Calculated properties

Task: estimate the transition-state theory on ωB97M-V//r2SCAN+rVV10 result for tricarbonyl(cycloheptatriene)molybdenum adsorbed on a full inhibitor layer of acetylacetone (enol) (bound by Hacac + OH* → C5H7O2* + H2O; 3.6 per nm²) on amorphous Al2O3 with 7.2 OH/nm² (1.11 nm² periodic slab, gas held at 10 Pa) (remark: not checked against measurements; one patch of a glass that a learned potential made; the slab has a lower form; with estimated vibrations).
Answer: log₁₀ of the equilibrium fractional surface coverage of the undissociated molecule at 250 °C, reactions excluded -7.4

Q: What does transition-state theory on optB88-vdW//r2SCAN+rVV10 give for the reaction Ru(tmm)(CO)3 → C7H5O3Ru* + H* (by C-H scission; Ru(tmm)(CO)3 = tricarbonyl(trimethylenemethane)ruthenium) at a full inhibitor layer of aniline (bound by aniline → C6H6N* + ½ H2; 2.0 per nm²), less one molecule per cell, on clean W(110) (1.48 nm² periodic slab, gas held at 10 Pa) (remark: not checked against measurements; with estimated vibrations)?
A: The log10 of the net rate per site in s⁻¹ at 150 °C, for this reaction in the absence of competing ones is 4.2, the log10 of the net rate per site in s⁻¹ at 250 °C, for this reaction in the absence of competing ones is 4.2 and the log10 of the net rate per site in s⁻¹ at 350 °C, for this reaction in the absence of competing ones is 4.1.

Task: estimate the RPBE on r2SCAN geometries result for N replacing Si at a stacking fault with (110) fault plane in tungsten disilicide (I4/mmm) (fault vector 1/4[1-11]) (remark: not checked against measurements; a lower structure may be missing).
Answer: ΔE_seg (site adjacent to the fault plane, nearest position, negative = segregation favored) -0.747 eV

Q: What does r²SCAN give for an In atom (bonded to 5 O; 3.42 Å from the defect) at interstitial H (charge +1; as a hydroxyl; nearest metals Zn at 2.4 Å, Zn at 2.5 Å, In at 2.6 Å, In at 2.8 Å and Ga at 3.3 Å) in amorphous InGaZnO4 cooled from the melt at 3 K/ps (remark: not checked against measurements; a learned potential made the glass; without the cell's charged background, about 0.2 eV higher per unit of positive charge; with the core hole its sign may differ)?
A: The initial-state chemical shift of the In 1s binding energy from its mean in the defect-free film is 0.51 eV and the In 1s binding energy shift without final-state effects, relative to the same atom in the absence of the defect is 0.01 eV.

Task: estimate the r2SCAN + SOC result for Y3Cu4Ge4 (Immm) (r2SCAN structure, axes a < b < c).
Answer: (ρ₀λ)_a, constant mean free path 21.8 ×10⁻¹⁶ Ω m², ρλ along the b axis at constant λ 32.3 ×10⁻¹⁶ Ω m², ρ₀λ product along c (constant mean free path approximation) 46.2 ×10⁻¹⁶ Ω m² and ratio λ/⟨σ⟩ of mean free path to direction-averaged conductivity (constant λ) 30.5 ×10⁻¹⁶ Ω m²

Q: What does GGA-PBEsol give for YCoC2 (Amm2) (crystal structure from r²SCAN, cell edges a, b, c in order of increasing length)?
A: The areal ballistic conductance for transport normal to the (111) plane is 0.315 ×10¹⁵ S/m².

Q: What does r2SCAN+rVV10 give for Ca and Zr co-doped wurtzite AlN (16.7% and 16.7% of cation sites, respectively) ((0001) film, biaxial strain ε = +1%, one Al32Ca8Zr8N48 quasirandom cell, no domain walls) (remark: this method missed its lab check)?
A: The out-of-plane d33,f of a substrate-clamped film is 9.92 pm/V.

Q: What does HSE give for Ti on Hf's site in monoclinic HfO2 (P21/c) (charge -1, spin 1/2, about C1 symmetry, nucleus: Hf with 7 O at 2.05 to 2.26 Å, 3.4 Å from the atom with the most spin) (remark: hardly checked against measurements for such a metal; the isotropic part lacks core polarization)?
A: The principal component of A(¹⁷⁷Hf) with the smallest absolute value is 7.35 MHz, the principal component of A(¹⁷⁷Hf) with the second-largest magnitude is 7.70 MHz and the principal component of A(¹⁷⁷Hf) with the largest absolute value is 8.09 MHz.

Q: What does r²SCAN give for N trapped at a vacancy of Al in CuAl2 (I4/mcm) (remark: not checked against measurements)?
A: The base-10 logarithm of the number of vacancies per host atom needed to bind half of the nitrogen atoms at 100 °C is -4.1, the base-10 logarithm of the number of vacancies per host atom needed to bind half of the nitrogen atoms at 400 °C is -2.6 and the base-10 logarithm of the number of vacancies per host atom needed to bind half of the nitrogen atoms at 800 °C is -1.9.

Q: What does ωB97M-V/SMD//B3LYP-D4 with no outer waters give for [Cu(C3H4N2)(OH)] (solvent: water) (linear, singlet, ligand bound by 1 ring N, protonated at ring N; ligand, in any protonation state: imidazole)?
A: The IAO charge on Cu is 0.67 e, the intrinsic atomic orbital charge on the imidazole ligand is 0.15 e, the intrinsic atomic orbital (IAO) charge of the hydroxo ligand is -0.82 e and the IAO charge on the most positive H is 0.376 e.

Q: What does r2SCAN + SOC give for Mo2CoB2 (Immm) (remark: not checked against measurements)?
A: The dimensionless electron–phonon coupling λel-ph is 0.351, the transport electron-phonon coupling constant λtr along a is 0.374, the b-axis transport EPC constant is 0.399, the transport electron-phonon coupling strength λtr for current along c is 0.385 and the logarithmically averaged phonon energy ħω_log is 31.5 meV.

Q: What does r2SCAN ΔSCF on r2SCAN+rVV10 geometries give for a C atom (in CH3O; bonded to 3 H and O) of reacted MeOH (split into CH3O (on Mo) and H (on Mo)) on bare Mo(110) (coverage 0.89 per nm²) (remark: not checked against measurements; other products may be lower)?
A: The core-level C 1s binding-energy shift (relative to C bonded to 3 H and O in gaseous MeOH, after adding the adsorbate-free surface's work function) is -1.57 eV, the initial-state part of the C 1s shift (relative to C bonded to 3 H and O in gaseous MeOH, after adding the adsorbate-free surface's work function) is 1.31 eV and the final-state (screening) part of the C 1s shift (relative to C bonded to 3 H and O in gaseous MeOH, after adding the adsorbate-free surface's work function) is -2.88 eV.

Q: What does ωB97M-V/SMD//B3LYP-D4 give for the cleavage of the Si–O bond by aqueous HF2⁻ in the SiF3-OSiF3 cluster model of SiO2 (microsolvated by 3 extra waters, 1 mol/L etchant, associative route) (remark: this method missed its lab check)?
A: The electronic energy of the fourth transition state relative to the separated reactants (Si-F forms and H transfer) is -104.0 kJ/mol, the ΔE(INT4, adduct) vs. separated reactants is -142.2 kJ/mol, the electronic energy of the fifth transition state relative to the separated reactants (Si-O breaks and H transfer) is -115.8 kJ/mol and the electronic energy change from the isolated reactants to the product complex is -146.5 kJ/mol.

Q: What does PBEsol + non-self-consistent spin-orbit coupling on rescaled r2SCAN geometries give for an unsupported 0.59-nm-thick nanosheet with (001) faces, made of niobium arsenide (I4_1md) (asymmetric slab of 4 atomic layers, ordered F adlayer (8.3 atoms/nm²) on the Nb-terminated top surface, 300 K, transport along the lower-conductivity in-plane <100> direction) (remark: not checked against measurements; functionals differ widely on its moments)?
A: The ballistic conductance per unit width at E − EF = -0.2 eV is 2.55 G₀/nm, the ballistic conductance per unit width at E − EF = -0.1 eV is 2.02 G₀/nm, the ballistic conductance per unit width at E − EF = +0.1 eV is 2.53 G₀/nm and the ballistic conductance per unit width at E − EF = +0.2 eV is 2.33 G₀/nm.

Q: What does LAK on r2SCAN geometries give for an O atom (bonded to 2 In and 2 Zn; 3.89 Å from the defect) at an O vacancy holding one H (charge +1; as H on metal; the missing O was bonded to 1 In and 3 Zn; nearest metals Zn at 2.0 Å, In at 2.1 Å, Zn at 2.4 Å, Zn at 2.5 Å and Zn at 3.4 Å) in amorphous In-Ga-Zn-O (In:Ga:Zn = 3:1:2) (remark: such values missed their lab check; a learned potential made the glass)?
A: The ¹⁷O C_Q is 2.87 MHz.

Q: What does harmonic transition-state theory on rev-vdW-DF2 give for the reaction Co(cyclo[C(CHCH3)CHCHCHCH])(EtCp)* → Co(EtCp)* + cyclo[C(CHCH3)CHCHCHCH]* on Si-terminated CoSi2(111) (remark: this method missed its lab check on barriers; the saddle is mainly another motion than the bond's breaking)?
A: The log10 of the forward rate constant in s⁻¹ at 200 °C is -5.8, the log10 of the forward rate constant in s⁻¹ at 300 °C is -2.5, the log10 of the forward rate constant in s⁻¹ at 400 °C is -0.1 and the log₁₀(k_−1/s⁻¹), reverse step, per site with θ = 1 for each reacting adsorbate, T = 300 °C is -15.6.